First-principles data

Compound, Symmetry, Case, Theory, Enthalpy of formation [eV/atom]
copper zinc aluminum selenide (CuZn₂AlSe₄), I4̄2m, -, DFT-r2SCAN, -0.80
Ni₀.₅Pt₀.₅Te₂, P3̄m1, random solid solution, r²SCAN+rVV10, -0.33
Sn₀.₁₂₅Zr₀.₈₇₅O₂, P2₁/c, random solid solution, DFT-r2SCAN, -3.49
Nb₁.₃₃₃Ti₃.₆₆₇Te₄, I4/m, random solid solution, DFT-r2SCAN, -0.71
Fe3B0.75C0.25, Pnma, random alloy, DFT-r2SCAN, -0.08
Ni2 O6 Sb1 Sc1, R3, -, r²SCAN+U, -2.09
Cl3 I2 Ta1, P1̄, -, r²SCAN+rVV10, -1.19
Sc₀.₅In₁.₅O₃, Ia3̄, random solid solution, DFT-r2SCAN, -2.33
Al₀.₅Nb₀.₅B₂, P6/mmm, random solid solution, DFT-r2SCAN, -0.39
Cu₂Ge₀.₇₃₃Sn₀.₂₆₇Te₃, Imm2, random solid solution, r²SCAN+rVV10, -0.11
Zr2.5Y2.5Si3, P63/mcm, random alloy, DFT-r2SCAN, -0.74
GaSb₀.₀₆₇N₀.₉₃₃, F4̄3m, random solid solution, DFT-r2SCAN, -0.46
yttrium gold telluride (Y₇Au₂Te₂), Imm2, -, DFT-r2SCAN, -0.97
holmium iron carbide (HoFeC₂), Amm2, -, DFT-r2SCAN, -0.31
Fe₀.₇₅Ru₀.₂₅Al₆, Cmcm, random solid solution, DFT-r2SCAN, -0.18
titanium vanadium oxide (Ti₂VO₆), P4₂/mnm, -, r²SCAN+U, -3.00